## SiClF$_{3}$ on the Si-terminated (110) surface of Mo$_{3}$Si
detailed balance with unit sticking on rev-vdW-DF2 results
remark: this method missed its lab check on binding energies
log10 of the rate constant for desorption in s⁻¹ at 200 °C: 13.3
log10 of the rate constant for desorption in s⁻¹ at 300 °C: 13.6
log10 of the rate constant for desorption in s⁻¹ at 400 °C: 13.8

## α-cristobalite SiO2(101) with 4.9 single silanols per nm², etch step (*O)2(*S)SiF + HF(g) → (*O)(*S)SiF2 + *OH (HF breaking the Si-O back bond; S in place of one of the site's O neighbours), 1.63 nm² cell
HSE06-D3(BJ)//r2SCAN+rVV10 results
remark: r2SCAN+rVV10 missed its lab check on barriers
activation energy from the adsorbed state: 1.73 eV
energy of the TS referenced to the separated reactants: 1.04 eV
backward reaction barrier: 0.86 eV

## random fcc Cu$_{0.833}$Ni$_{0.167}$ alloy sheared on (111) by half of 1/6[11-2], segregation-free
r²SCAN results
remark: not checked against measurements
GSFE: 211 mJ/m²

## (0001) surface of β-Si$_{3}$N$_{4}$ covered by 6.0 NH$_{2}$ and 6.0 NH per nm², reaction N-H* + N-SiH2Cl* → (N)2SiH2* + HCl (later ligand exchange; following N-H* + SiH2Cl2 → N-SiH2Cl* + HCl; the grafted Si is bonded to one NH of the surface), 1.50 nm² slab cell
rev-vdW-DF2//r2SCAN+rVV10 results
remark: not checked against measurements; may be largely strain; other bonds change too
ΔE$_{rxn}$ (separated products): 1.82 eV
E$_{rxn}$, adsorbed final state, no desorption: 0.85 eV
E$_{des}$ (product): 0.96 eV

## a free-standing (-111) film of 8 cation layers cut from monoclinic (P21/c) Hf0.5Zr0.5O2, Hf and Zr in alternate planes, with 4 H2O taken up on each face per 44 Å² cell
one-shot HSE06 on r2SCAN+rVV10 orbitals and geometries results
remark: not checked against measurements; some molecules are loosely bound and turn easily; sensitive to the arrangement of H; the k-mesh can miss a band edge
ionisation energy on the higher-vacuum-level side: 6.32 eV
IP (surface with the lower vacuum level): 6.27 eV
electron affinity referenced to the higher of the slab's two vacuum levels: 0.83 eV
electron affinity E$_{ea}$ of the termination with the lower vacuum energy: 0.78 eV
theoretical E$_{g}$ (counting any surface states): 5.5 eV

## Si dangling bond with two Si and one O back bonds near the Si(001)/SiO$_{2}$ interface, 1.2 Å into the Si from interface 1, total charge 0, reaction: Si• + NH3 → Si-NH2 + H
r2SCAN + harmonic transition-state theory results
remark: one path at one site in one model; the released atom ends up bonded, not free; an end point may not be fully relaxed; more than one step, with one saddle converged; only H's modes are counted, with one too many at the saddle; no tunnelling; not checked against measurements
forward kinetic isotope effect, k$_{H}$/k$_{D}$, at 125 °C: 1.0
forward kinetic isotope effect, k$_{H}$/k$_{D}$, at 400 °C: 1.0

## 4H-SiC, F substitutional on C (F$_{C}$), substitutional site 2b, coordination number 4 with Si ligands, mean bond length at the site 1.88 Å
r²SCAN results
Bader charge on F for defect charge state q = +3: -0.91 e
Bader charge on F for defect charge state q = +2: -0.97 e
Bader charge on F for defect charge state q = +1: -1.00 e
Bader charge on F for defect charge state q = 0: -0.96 e
Bader charge on F for defect charge state q = -1: -0.95 e

## W native oxide, modeled as a-WO$_{3}$ with 4.1 OH/nm², reaction O-H* + Ru(acac)2(CO)2 → O-Ru(acac)(CO)2* + Hacac (Ru(acac)2(CO)2 = bis(acetylacetonato)dicarbonylruthenium), lateral cell area: 1.46 nm²
ωB97M-V//r2SCAN+rVV10 results
remark: not checked against measurements; one patch of a glass that a learned potential made
reaction energy from the separated reactants to the adsorbed products: -1.19 eV
reaction energy to the fully separated products, referenced to the separated reactants: -0.21 eV
byproduct desorption energy, E$_{des}$: 0.98 eV

## [In(H$_{2}$O)$_{6}$]³⁺(aq) + S$_{2}$O$_{3}$²⁻(aq) ⇌ [In(S$_{2}$O$_{3}$)(H$_{2}$O)$_{5}$]⁺(aq) + H$_{2}$O, ligand, in any protonation state: thiosulfate
PBE0-D3(BJ)/SMD//B3LYP-D4 with no outer waters results
remark: the same calculation in ωB97M-V/SMD missed its lab check; the method's mean absolute error on like measurements is 8.8 log units
log10 of the stability constant at 25 °C: 20.8

## amorphous HfO2 with 6.7 OH per nm², reaction HfCl4 → HfCl3* + Cl* at a full inhibitor layer of ethanol (bound by EtOH + OH* → C2H5O* + H2O; 5.9 per nm²), less one molecule per cell,, 1.19 nm² cell
ωB97M-V//r2SCAN+rVV10 results
remark: not checked against measurements; one patch of a glass that a learned potential made
reaction energy from the separated reactants to the adsorbed products: -1.40 eV

## O vacancy holding one H in amorphous In-Zn oxide (In:Zn = 5:1)
r²SCAN results
remark: a learned potential made the glass; not checked against measurements; the RPA puts such levels lower in energy; leaves out sites that trap nothing; some of its traps are shallow in r2SCAN, and may ionise in a larger cell
standard deviation over sites of the Fermi level at which charge states +1 and -1 have equal formation energy: 0.30 eV
spread (1σ) of the +1/-1 defect transition level over sites, once any downhill hop has occurred in each charge state: 0.24 eV

## WSi$_{2}$ in I4/mmm, #139, nitrogen displaced off-center from the tungsten lattice site
RPBE results
remark: not checked against measurements
E$_{f}$ − E$_{f}$,min for N sites, W-rich limit bounded by zero native defect formation energy: 3.87 eV
E$_{f}$ − E$_{f}$,min for N sites, Si-rich limit bounded by zero native defect formation energy: 0.00 eV
ΔE$_{f}$ relative to the most stable N site (midpoint chemical potentials): 0.29 eV

## Si-doped antipolar orthorhombic Pbca HfO$_{2}$ with 6.25% of the cation sites occupied by Si, stress-free, Hf$_{30}$Si$_{2}$O$_{64}$ SQS supercell, one configuration
r2SCAN+rVV10 results
Si effective coordination number: 4.7
average bond length l$_{av}$ of Si: 1.765 angstrom
Hf effective coordination number: 6.8
average bond length l$_{av}$ of Hf: 2.130 angstrom
O effective coordination number: 3.2
average bond length l$_{av}$ of O: 2.087 angstrom

## W in Im-3m, #229, suspended 1.19 nm diameter [111]-oriented nanowire, 19 atoms in one repeat length
r²SCAN results
Fermi-level DOS per atom: 0.855 states/(eV atom)

## non-crystalline In–Ga–Zn oxide with [In]:[Ga]:[Zn] = 4:2:3, O atom (bonded to 2 Ga and 1 Zn; 2.55 Å from the defect) at interstitial H (charge +1; as a hydroxyl; nearest metals In at 2.7 Å, Ga at 2.7 Å, In at 2.8 Å, In at 2.8 Å and Ga at 3.2 Å)
LAK on r2SCAN geometries results
remark: such values missed their lab check; a learned potential made the glass
¹⁷O C_Q: 3.33 MHz

## CH$_{2}$NC(CH$_{3}$)NC* + O* -> CHNC(CH$_{3}$)NC* + OH* on Ru (0001)
optB88-vdW//rev-vdW-DF2 results
remark: the same calculation in rev-vdW-DF2 missed its lab check
E$_{a}$ relative to separately adsorbed reactants: 1.34 eV

## short-circuited thin-film capacitor of (001)-oriented P4mm PbTiO$_{3}$ contacted by the RuO$_{2}$ planes of two SrRuO$_{3}$(001) electrodes, 17 cation-containing layers, PbO facing the electrodes, film at -1% equibiaxial strain, cubic SrRuO$_{3}$ perovskite strained into registry with it, atomically abrupt, monodomain
r2SCAN+rVV10 results
remark: this method missed its lab check; sensitive to spin; carriers spilled into the film in r2SCAN+rVV10, so barriers and fields reflect a pinned band edge, not the interface; includes any change in the interface's bonding
electron barrier change ΔΦ$_{n}$ upon polarization switching (away from the electrode minus toward it): 1.54 eV
Δφ$_{Bn}$ on switching P from pointing toward the electrode to pointing away from it, scaled to the thick-film limit: 2.01 eV
effective screening length of the metal–ferroelectric interface: 0.088 angstrom

## low-density amorphous InGaZnO$_{4}$ (5.24 g/cm³), In atom (with a share of the trapped electrons; neighbours O at 2.07, 2.11 and 2.12 Å; nearest metal In at 2.77 Å; 1.46 Å from the defect) at an O vacancy (charge 0; the missing O was bonded to 3 In and 1 Zn; nearest metals In at 1.5 Å, In at 2.0 Å, Zn at 2.8 Å, In at 2.8 Å and In at 3.3 Å)
r²SCAN results
remark: not checked against measurements; a learned potential made the glass; with the core hole its sign may differ
ΔE$_{B}$(In 1s, initial state) with respect to the pristine-film In average: 0.20 eV
initial-state In 1s core-level binding energy shift relative to the same atom in the defect-free structure: 0.19 eV

## organosilicate glass (SiCOH) with one methyl group to each Si (modelled as Si22C22O33H66), one HF molecule, at one cell's bottleneck, centred 1.2 Å from the nearest atom of the undisturbed glass, closest contact H to O 1.58 Å
transition-state theory on r2SCAN+rVV10 results
remark: not checked against measurements; the glass is a bond-switching model; one of the path's saddles is unconfirmed, so the barrier may be too low; a lower path may be missing; uncertain by an order of magnitude or more; a real film may be far more permeable
log_10 of the 200 °C dilute-gas permeability through that cell, expressed in mol s⁻¹ m⁻¹ Pa⁻¹: -13.1
log_10 of the 400 °C dilute-gas permeability through that cell, expressed in mol s⁻¹ m⁻¹ Pa⁻¹: -13.7

## cubic In$_{2}$O$_{3}$, Y–vacancy defect pair (Y$_{In}$–V$_{In}$), ground-state configuration along the migration path
GGA-PBEsol results
remark: a rival form or path lies close; not checked against measurements
charge-state -3 relaxation volume, Fermi level pinned to the valence band edge: 12.0 Å3
V$_{rel}$ (q = -3, E$_{F}$ = CBM): -3.9 Å3

## atomic B adlayer on Cu(111), simulation cell of 0.9 nm² in the surface plane
optB88-vdW//rev-vdW-DF2 results
mean energy of formation per adsorbate from BH$_{3}$(g) and H$_{2}$(g) at 1.1 per nm²: 1.01 eV
mean energy of formation per adsorbate from BH$_{3}$(g) and H$_{2}$(g) at 23.3 per nm²: -0.64 eV

## C vacancy near the interface of SiO2 on 4H-SiC(11-20), 4H-SiC region, 3.8 Å from interface no. 1, 4 Si in the site's first coordination shell
HSE06 results
remark: one site in one model; this method missed its lab check
effective correlation energy U (negative for negative-U behavior), charge state +1: 0.15 eV
effective correlation energy U (negative for negative-U behavior), charge state 0: 1.17 eV
effective correlation energy U (negative for negative-U behavior), charge state -1: 0.00 eV

## the reaction CH3CH* → CH3C* + H* on Si-terminated tetragonal MoSi2(112)
harmonic transition-state theory on RPBE//rev-vdW-DF2 results
log10 of the rate constant of the forward reaction in s⁻¹ at 200 °C: 5.6
log10 of the rate constant of the forward reaction in s⁻¹ at 300 °C: 7.0
log10 of the rate constant of the forward reaction in s⁻¹ at 400 °C: 7.9
log₁₀(k_−1/s⁻¹), reverse step, per site with θ = 1 for each reacting adsorbate, T = 300 °C: 3.7

## dissociation of adsorbed C$_{2}$H$_{6}$ into adsorbed C$_{2}$H$_{5}$ and H on Mo(111)
harmonic transition-state theory on optB88-vdW//rev-vdW-DF2 results
remark: the same calculation in rev-vdW-DF2 missed its lab check on barriers
log10 of the rate constant of the forward reaction in s⁻¹ at 200 °C: 6.9
log10 of the rate constant of the forward reaction in s⁻¹ at 300 °C: 7.8
log10 of the rate constant of the forward reaction in s⁻¹ at 400 °C: 8.4
log₁₀(k_−1/s⁻¹), reverse step, per site with θ = 1 for each reacting adsorbate, T = 300 °C: 4.7
reactive sticking coefficient at 300 °C (log10): -4.0

## adsorbate-free anatase TiO$_{2}$(101), etch step SOCl2(g) → Cl (on 1 Ti) + SOCl (on 1 O and 1 Ti) (SOCl2 breaking its S-Cl bond), periodic slab with a lateral area of 1.16 nm²
transition-state theory on r2SCAN+rVV10 results
remark: not checked against measurements
log10 of the rate of passage through the TS in s⁻¹ per free site from the gas-phase reactant at 1 Torr and 250 °C: 3.4
log10 of the rate of passage through the TS in s⁻¹ per free site from the gas-phase reactant at 1 Torr and 600 °C: 2.3
log10 of the rate constant in s⁻¹ for reaction from the adsorbed state at 25 °C: 4.8
log10 of the rate constant in s⁻¹ for reaction from the adsorbed state at 250 °C: 7.9
log10 of the rate constant in s⁻¹ for reaction from the adsorbed state at 600 °C: 9.6

## zinc-blende phase of Al$_{0.67}$Sc$_{0.33}$N in which zinc substitution for 18.8% of the cations is compensated by vacancies on 6.25% of the nitrogen sublattice, stress-free, Al$_{23}$Sc$_{16}$Zn$_{9}$N$_{45}$ SQS supercell, one configuration
r²SCAN results
remark: the same calculation in HSE06 missed its lab check
theoretical E$_{g}$ (counting any defect levels): 1.5 eV

## CH2CHCH adsorbed on Ni-terminated δ-Ni2Si(100) (axes b < a < c)
RPBE//rev-vdW-DF2 results
remark: the same calculation in rev-vdW-DF2 missed its lab check
ΔE$_{form}$ (ref. CH$_{4}$(g) and H$_{2}$(g)): 3.85 eV

## clean TiN(100), ordered monolayer of the phosphonic acid C6H7O3P (R-PO(OH)2 → RPO3* + H2, R = phenyl)
r2SCAN+rVV10 on rev-vdW-DF2 geometries results
remark: this kind of calculation missed its lab check
optimal packing density among 3.2, 3.74 and 4.48 (lowest energy per molecule): 3.20 molecules/nm²

## zinc-blende Si$_{0.5}$Ge$_{0.5}$, Si vacancy (V$_{Si}$), ordered alloy, q = -1, S = 3/2, near-T$_{d}$
HSE06 results
N↑ − N↓ summed over all Ge atoms: 2.03 electrons
N↑ − N↓ summed over all Si atoms: 0.97 electrons

## T-phase (P4mm) PbTiO$_{3}$ (001) layer between two grounded Pt (001) contacts, 17 cation planes thick, ending in PbO, fcc Pt strained to fit the film, single domain, with Ba in place of all the outermost cations at its top interface, polarized toward the top interface
LDA on r2SCAN+rVV10 geometries results
remark: not checked against measurements; carriers spilled into the film in r2SCAN+rVV10, so barriers and fields reflect a pinned band edge, not the interface
n-type Schottky barrier shift at the top interface with respect to the stoichiometric case: -0.85 eV

## the aqueous cleavage of the Si-O bond of Si(OH)3-OAs(OH)2 (a cluster model of arsenic-doped oxide) by HF with H3O⁺, 3 further explicit waters, etchant at 1 mol/L, its parts already together, associative path
r2SCAN-D4/SMD//B3LYP-D4 results
remark: this method missed its lab check; the change with temperature is unreliable
log10 of the pseudo-first-order Eyring rate constant per bond in s⁻¹ at 80 °C and 1 mol/L preassociated etchant: 4.4

## cubic GaP, Mg–H defect pair (Mg$_{Ga}$–H$_{i}$), most stable geometry for each charge state
HSE06 results
remark: the pair may not be bound; it may have changed its form; not checked against measurements
thermodynamic transition level 0/-2 above the valence band edge for -2% biaxial strain on (001), in the most stable defect orientation: 1.704 eV
thermodynamic transition level 0/-2 above the valence band edge for +2% biaxial strain on (001), in the most stable defect orientation: 1.706 eV
defect level E(0/-2) − E$_{v}$ in the most stable orientation, uniaxially stressed along [110] to -1% strain: 1.732 eV